Calculated properties

According to DFT-r2SCAN, monolayer SnS in the SnS-type structure (in a form with the cell's two metals shifted opposite ways, on the polar form's lattice) (remark: not checked against measurements) has a relative energy E_rel with the polar configuration as reference of 98.51 meV per 4-atom cell. According to DFT-PBEsol, the Σ65 (970)[001] symmetric tilt grain boundary in bcc W (remark: not checked against measurements) has a separation energy of 5.66 J m⁻². According to DD-PBE0 on HSE06 geometries, the (N_As + V_Ga) complex in ZB gallium(III) arsenide (charge -1, spin 1, about Cs symmetry, nucleus: Ga with 4 As at 2.44 to 2.47 Å, 2.44 Å from the atom with the most spin, mean of 2 alike) has a net unpaired spin inside the atomic Voronoi polyhedron of 0.014 electrons. At the RPBE//r2SCAN+rVV10 level, the etch step (*N)3Si(NH2) + H2O(g) → (*N)2Si(NH2)(OH) + *NH (H2O breaking the Si-N back bond) on amorphous Si3N4 with 4.3 NH2 and 4.3 NH per nm² (at the Si that starts bonded to N at 1.72, N at 1.75, N at 1.77 and N at 1.77 Å, whose 1.77 Å bond breaks, 1.16 nm² cell) (remark: r2SCAN+rVV10 missed its lab check on barriers; a lower path may exist; its edge-sharing tetrahedra may be unusually reactive; one patch of a glass that a learned potential made; one site of one small amorphous model; the surface is metastable, as it has a lower form) shows an E_act (adsorbed reactants → TS) of 2.42 eV, a ΔE_TS vs. isolated reactants of 2.23 eV and a backward barrier of 0.88 eV. At the r2SCAN + Landauer transport level, the Σ21 (541)[-111] symmetric tilt grain boundary in fcc Al (remark: this method missed its lab check) shows an areal resistance of 0.364 fΩ m², an average probability of electron reflection of 33.4 % and a Landauer conductance per unit area of 0.9170 ×10¹⁵ S/m². At the r2SCAN+rVV10 level, a free-standing (110) film of 3 cation layers cut from zinc blende (F-43m) GaN (indexed on a 4.5 × 4.5 × 4.5 Å cell, bare) (remark: not checked against measurements) shows an effective coordination number in cation layer 1 from the surface, averaged over both faces of 2.9 and an effective coordination number in cation layer 2 from the surface, averaged over both faces of 4.0. At the PBEsol (partly with r2SCAN force constants) + T-matrix and Boltzmann transport level, a Sr_Mg center in rock-salt magnesia (neutral, 1e20 defects/cm³) (remark: the same calculation in r2SCAN missed its lab check) shows a decrease in the lattice contribution to the thermal conductivity at 300 K of 28 % and an extra thermal resistivity at T = 300 K of 7.0 m K/kW. At the r2SCAN ΔSCF on r2SCAN+rVV10 geometries level, a C atom (in C4H10Ga; bonded to 2 H, C and Ga; one of 2 alike) of the adsorbed product of the step O-H* + GaEt3 → O-GaEt2* + C2H6 on (0001)-oriented wurtzite-phase ZnO, surface-hydroxylated to 5.6 bridging OH groups/nm² (coverage 0.92 per nm²) (remark: not checked against measurements; the slab has an unscreened polarization field; the product may have lower forms) shows a core-level C 1s binding-energy shift (relative to C bonded to 2 H, C and Ga in gaseous GaEt3) of -2.42 eV, an initial-state part of the C 1s shift (relative to C bonded to 2 H, C and Ga in gaseous GaEt3) of -1.41 eV and a final-state (screening) part of the C 1s shift (relative to C bonded to 2 H, C and Ga in gaseous GaEt3) of -1.01 eV. At the optB88-vdW//rev-vdW-DF2 level, the reaction Al(acac)(CH3)* → Al(CH3)* + acac* on Co(0001) (acac: acetylacetonate) (remark: this method puts whole depositions too far uphill) shows an energy change of the surface reaction, each species adsorbed on its own of 0.89 eV. At the RPBE level, Si2H6 adsorbed on clean cubic TaN(100) (distorted) (coverage 0.65 per nm², reacted: split into 2 × SiH3 (on Ta), 1 Si-Si bond opened) (remark: the same calculation in r2SCAN+rVV10 missed its lab check; the thin slab distorts; the surface is metastable, as it has a lower form; other products may be lower) shows an adsorption energy of the reacted state relative to the gas-phase molecule (negative if exothermic) of -1.21 eV. According to HSE06-D3(BJ)//r2SCAN+rVV10, HfCl4 adsorbed on a full inhibitor layer of (dimethylamino)trimethylsilane (bound by SiMe3(NMe2) + H* → SiC3H9* + C2H7N; 2.5 per nm²), less one molecule per cell, on amorphous HfO2 with 6.7 OH per nm² (1.19 nm² cell) (remark: not checked against measurements; includes a rearrangement of the surface; one patch of a glass that a learned potential made) has a molecular adsorption energy (negative if bound) of -2.72 eV. According to DFT-r2SCAN, an O vacancy holding one H in amorphous Sn-Zn oxide (Sn:Zn = 1:2) (charge 0, with H bonded to Zn at 1.65 Å, Zn at 1.72 Å, Zn at 2.21 Å, and 2.48 Å from the nearest O) (remark: a learned potential made the glass) has a q_Bader(H) of -0.40 e. According to optB88-vdW//rev-vdW-DF2, the decomposition of chemisorbed or physisorbed CH2CCHCCH to surface-bound CHCCHCCH and H on Al/Co-terminated CoAl(110) (remark: the same calculation in rev-vdW-DF2 missed its lab check) has an E_TS − E_IS, with the adsorbed reactant as initial state of 0.53 eV and an apparent activation barrier, referenced to the gas-phase reactant of -3.64 eV. According to DFT-HSE06, an Ir_i center in alpha-aluminium oxide (space group R-3c) (net spin 0 μB at charge +3 and 1 μB at charge +2, in a metastable form at charge +3) (remark: the same atoms are lower as another defect; such values missed their lab check) has a free-to-bound emission linewidth at 0 K (electron capture in charge state +3) of 0.79 eV and a PL band width W(0 K) for hole capture by the +2 state of 0.84 eV. According to ωB97M-V//ωB97X-D3(BJ), RhCl2⁻ formation by gas-phase elimination of atomic Cl from RhCl3⁻ (remark: not checked against measurements; a ground state's spin is unsure) has a dissociation energy D_0 of 2.80 eV. At the optB88-vdW//rev-vdW-DF2 level, Cp-to-CHCHCHCHCH conversion on Ru(10-11) (both species adsorbed) (remark: not checked against measurements) shows an energy change of the surface reaction, each species adsorbed on its own of 0.01 eV. According to HSE06 ΔSCF, an O atom (bonded to 2 Ga at 1.94 to 2.15 Å, 1 Zn at 1.98 Å and 1 In at 2.21 Å; 2.3 Å from the defect's centre; 4.7 Å into the amorphous InGa3Zn2O8 from the interface) at an O vacancy (charge +2; 4.1 Å into the amorphous InGa3Zn2O8 from the interface) in a stack of a-HfO2 on a-InGa3Zn2O8 (remark: atoms' shifts narrowly missed their lab check; one small model of the interface; includes a wider rearrangement of the stack; atoms move off their sites) has an O 1s CLS vs. mean BE inside defect-free a-InGa3Zn2O8 of 1.32 eV. At the HISS level, a V_P center in cubic indium(III) phosphide (space group F-43m) (net spin 0 μB at charge +3 and 1 μB at charge +2) (remark: one charge is never the lowest (negative U); this method missed its lab check) shows a (+3/+2) level relative to the valence band maximum of 0.65 eV and a (+3/+2) level's depth below the conduction band minimum of 1.07 eV. According to DFT-r2SCAN, an O atom (bonded to 2 In and 2 Zn; 2.93 Å from the defect) at an O vacancy holding one H (charge +1; as H on metal; the missing O was bonded to 3 In and 1 Zn; nearest metals In at 2.0 Å, In at 2.2 Å, Zn at 2.3 Å, In at 2.4 Å and Zn at 3.2 Å) in a-InGaZnO (In:Ga:Zn = 4:1:1) (remark: not checked against measurements; a learned potential made the glass; without the cell's charged background, about 0.2 eV higher per unit of positive charge; with the core hole its sign may differ) has an initial-state O 1s core-level binding energy shift relative to the O average in the defect-free film of -0.23 eV and a change in the atom's initial-state O 1s binding energy on introducing the defect of 0.22 eV. According to r2SCAN ΔSCF on r2SCAN+rVV10 geometries, a surface Al atom (bonded to 6 Ru and 4 Al, and to B of the adsorbate; level with the adsorbate-free surface's top heavy atom) beside intact adsorbed BH3 on pristine RuAl (110) facet (coverage 1.00 per nm²) (remark: its lab check passed, but had no case like this; partly dissociated, with a bond stretched by over 18%) has an Al 2p3/2 binding energy shift relative to the substrate peak of 0.28 eV, an initial-state component of the Al 2p3/2 binding energy shift with respect to the substrate line of 0.45 eV and a core-hole screening contribution to the Al 2p3/2 BE shift relative to the substrate signal of -0.17 eV. According to DD-PBE0 + transition-state theory with r2SCAN prefactors, interstitial H in loosely packed, low-density amorphous InGaZnO4 (4.75 g/cm³) (remark: a learned potential made the glass; the activation energy is too high, to judge by measurements) has an inter-sample standard deviation of the diffusivity activation energy, charge state +1, between 100 and 400 °C of 0.23 eV. At the PBE0-D3(BJ)//ωB97X-D3(BJ) level, gaseous MoOI2 (name: diiodooxomolybdenum) (remark: not checked against measurements) shows a vertical ionization energy of 8.66 eV, an adiabatic ionization potential of 8.60 eV and an adiabatic EA of 2.19 eV. At the ωB97M-V//ωB97X-D3(BJ) level, the gas-phase dissociative ionization e⁻ + ZnEtPh → ZnPh + C2H5⁺ + 2 e⁻ (remark: not checked against measurements) shows a thermodynamic threshold (T = 0 K) of 10.88 eV. According to ωB97M-V//ωB97X-D3(BJ), dissociative electron ionisation of isolated GeF(OH)3 (products: GeF(OH)2, OH⁺, 2 e⁻) (remark: not checked against measurements) has a thermodynamic threshold (T = 0 K) of 17.36 eV.